Calculated properties

Calculations on the (110) surface of VAu4 [I4/m] (4.6 Å film) with rSCAN (remark: doubtful: it includes the strain energy of another functional's geometry) yield a surface formation energy of 1.1 J/m2.

With DFT (r2SCAN), we obtain for a neutral Mo vacancy in WMoB4 [R3m] (24-atom cell) a D(E) averaged from about 0.4 eV below to about 0.4 eV above EF of 0.255 states/eV per atom.

With DFT (r2SCAN), we obtain for a neutral Ti-on-Ru antisite in Heusler TiRu2Al [Fm-3m] (32-atom cell) (remark: doubtful) a D(E) averaged from about 0.4 eV below to about 0.4 eV above EF of 0.577 states/eV per atom.

Calculations on a sheet of In2SeS [P-3m1] (number of layers: 3) with PBE+D3(BJ) yield an average nearest-neighbor distance ⟨dNN⟩ of 2.601 angstrom, a geometric thickness (center to center of the outermost atoms) of 21.72 angstrom and an average interlayer distance d of 8.221 angstrom.

With SevenNet-0 (machine-learned potential), we obtain for a (001)-oriented surface of cubic zirconium nitride (9.2 Å thick film) a surface formation energy of 1.0 J/m2.

Calculations on a neutral selenium vacancy defect (VSe) (6-fold site) in copper chromium diselenide [R3m] (28-site supercell) with DFT (LDA) yield a D(E) averaged from about 0.4 eV below to about 0.4 eV above EF of 0.262 states/eV per atom, a spin polarisation near the Fermi level of 53.50 %, a total spin magnetic moment of the cell of 21 μB and a max. atomic spin moment ms of 2.741 μB.

With DFT (r2SCAN), we obtain for Ba2TiNbO6 [P4/mmm] (remark: doubtful: it includes the strain energy of another functional's geometry) an E_f of -3.2 eV per atom.

Calculations on a (11-20)-oriented surface of InGaBi2 [P3m1] (4.7 Å thick film) with DFT-PBE yield a valence band maximum below the vacuum level of 4.6 eV.

With DFT-PBEsol, we obtain for MgTiSnO5 [Cmc21] (remark: doubtful: it includes the strain energy of another functional's geometry) an E_f of -2.5 eV per atom.

Calculations on a neutral bismuth antisite on the tellurium site (BiTe) (next to 4 Bi and 2 Sb) in a sheet of BiSbSe2Te (20-site supercell) with PBE0@PBE yield a calculated highest occupied to lowest unoccupied eigenvalue gap of 1.101 eV, a total spin magnetic moment of the cell of 1 μB and a max. atomic spin moment ms of 0.148 μB.

With DFT-PBEsol, we obtain for a neutral Ga vacancy in GaAl4 [P-1] (35-atom cell) a mean outward relaxation of the nearest neighbours around the defect of -0.064 angstrom and a maximum host-atom displacement of 0.141 angstrom.

With MACE-MPA-0 (machine-learned potential), we obtain for HfSnS4 [Imma] a compression modulus of 42 GPa.

With DFT (r2SCAN), we obtain for Cd3MgZn2O6 [P31m] an E_f of -1.6 eV per atom.

With DFT-PBE, we obtain for an arsenic atom occupying a carbon lattice site (AsC) in Si5C [I-4m2] (substitution level 1/5) (remark: doubtful: it includes the strain energy of another functional's geometry) a substitution energy of -1.8 eV.

Calculations on a sheet of CdZnCl4 [C2/m] (1L nanosheet) with optB88-vdW yield a valence band maximum below the vacuum level of 8.1 eV.

Calculations on a lanthanum atom occupying a calcium lattice site (LaCa) in 6R-calcium disilicide [R-3m] (substitution level 1/8) with DFT (r2SCAN) yield a lattice parameter along the a axis of 3.890 angstrom, a unit cell dimension c of 30.14 angstrom, an average distance from the dopant site to its 7 nearest neighbors of 3.111 angstrom and a change in cell volume per atom of 0.536 %.

Calculations on a phosphorus atom occupying a sulfur lattice site (PS) in NbMoS2Se2 [P-6m2] (substitution level 1/8) with PBE+D3(BJ) yield a substitution energy of 2.1 eV.

With DFT-PBEsol, we obtain for Ta3NbP4 [C2] a density of 10.19 g/cm^3, an average nearest-neighbor distance ⟨dNN⟩ of 2.512 angstrom, a lattice parameter along the a axis of 4.683 angstrom, a unit-cell parameter b of 11.29 angstrom, a unit cell dimension c of 4.683 angstrom and a conventional-cell β of 90.08 °.

Calculations on a (001)-oriented surface of GeSiO4 [P21] (14.3 Å thick film) with SevenNet-0 (machine-learned potential) yield a surface formation energy of 1.4 J/m2.

Calculations on a (110) film of InP (about 8 Å thick) with PBE+D3 yield an electron affinity of 3.9 eV.

Calculations on a sheet of molybdenum ditelluride with DFT-PBE yield an electron affinity of 3.8 eV.

With DFT-PBE, we obtain for a (110)-oriented surface of IrInBi [F-43m] (11.4 Å thick film) (remark: doubtful: it includes the strain energy of another functional's geometry) a surface formation energy of 0.7 J/m2.

Calculations on the (100) surface of CsLiTeO4 [I-4] (15.1 Å film) with HSE06@PBE yield a calculated energy band gap of 4.4 eV.

Calculations on the (001) surface of Ni [Fm-3m] (8.8 Å film) with DFT-PBE yield a work function φ of 4.9 eV. Experiment gives it a work function of 5.22 eV ((001) face).